Computed values

r2SCAN0 run on TiS3 (P2_1/m) (remark: the highest polar mode's) finished: long-wavelength transverse optical (TO) phonon frequency = 603 1/cm
rev-vdW-DF2 run on rock-salt SrSe (Fm-3m) finished: long-wavelength transverse optical (TO) phonon frequency = 137 1/cm; vs measured: zone-centre TO phonon = 141 cm⁻¹
DFT-LDA run on HgCr2S4 (Fd-3m) (remark: the highest polar mode's) finished: long-wavelength transverse optical (TO) phonon frequency = 372 1/cm
RPBE run on ZnWO4 (P2/c) (remark: it relaxed far from the starting structure; the highest polar mode's) finished: long-wavelength transverse optical (TO) phonon frequency = 860 1/cm
r2SCAN+rVV10 run on cryolite-type K3YF6 (P2_1/c) (remark: the highest polar mode's) finished: long-wavelength transverse optical (TO) phonon frequency = 419 1/cm
rVV10 run on cubic BaF2 finished: long-wavelength transverse optical (TO) phonon frequency = 189 1/cm; vs measured: zone-centre TO phonon = 184 cm⁻¹ (fluorite, 298 K)
HSE06 hybrid DFT run on scheelite-type PbMoO4 (remark: the highest polar mode's) finished: long-wavelength transverse optical (TO) phonon frequency = 783 1/cm
HSEsol run on ErPO4 (I4_1/amd) (remark: the highest polar mode's) finished: long-wavelength transverse optical (TO) phonon frequency = 1096 1/cm
r2SCANh run on delafossite CuGaO2 (R-3m) (remark: the highest polar mode's) finished: long-wavelength transverse optical (TO) phonon frequency = 633 1/cm
r2SCAN+D3 run on cubic InAs (F-43m) finished: long-wavelength transverse optical (TO) phonon frequency = 214 1/cm; vs measured: zone-centre TO phonon = 217 cm⁻¹ (bulk)
DFT-LDA run on Li2GeO3 (Cmc2_1) (remark: the highest polar mode's) finished: long-wavelength transverse optical (TO) phonon frequency = 806 1/cm
vdW-DF-cx run on rocksalt EuSe finished: long-wavelength transverse optical (TO) phonon frequency = 150 1/cm; vs measured: zone-centre TO phonon = 127 cm⁻¹ (face centered cubic)
PBE+D3 run on rocksalt LiF finished: long-wavelength transverse optical (TO) phonon frequency = 309 1/cm; vs measured: zone-centre TO phonon = 306 cm⁻¹ (NaCl type, infrared absorption)
B3LYP run on cubic SrF2 (Fm-3m) finished: long-wavelength transverse optical (TO) phonon frequency = 204 1/cm; vs measured: zone-centre TO phonon = 217 cm⁻¹ (fluorite)
DFT (PBE) run on B1 PbS finished: long-wavelength transverse optical (TO) phonon frequency = 42.4 1/cm; vs measured: zone-centre TO phonon = 8.2 meV (far-infrared reflection)
DFT (PBEsol) run on ZrS3 (P2_1/m) (remark: the highest polar mode's) finished: long-wavelength transverse optical (TO) phonon frequency = 511 1/cm